Simulation summary

CaCdSn2O6 (R3) | HSEsol (remark: doubtful: it includes the strain energy of another functional's geometry) | energy of mixing from CaSnO3 and CdSnO3 in the R-3 structure: -5.546 meV/atom